Calculated properties

Calculations on trigonal CsLaGeI6 (P312) with r2SCAN+rVV10 yield a conduction-band effective mass of 1.90 mₑ.
Calculations on orthorhombic KBi3O4Br2 (Amm2) with DFT (r2SCAN) yield a conduction-band effective mass of 0.57 mₑ.
With r2SCAN+U, we obtain for orthorhombic CuCoPdO4 (Imma) a conduction-band effective mass of 0.91 mₑ.
Calculations on Rb2MoO2S2 (C2/c) with r2SCAN+rVV10 yield a conduction-band effective mass of 1.50 mₑ.
Calculations on triclinic Hg2NpO4 (P-1) with r2SCAN+rVV10 yield a conduction-band effective mass of 4.70 mₑ.
With r2SCAN+rVV10, we obtain for Cs3CaHg2Cl9 (P-3m1) a conduction-band effective mass of 0.30 mₑ.
Calculations on monoclinic Na2PmPuTe4 (P2/m) with r2SCAN+rVV10 yield a conduction-band effective mass of 9.90 mₑ.
Calculations on C7H7KO6S (P-1) with r2SCAN+rVV10 yield a conduction-band effective mass of 7.50 mₑ.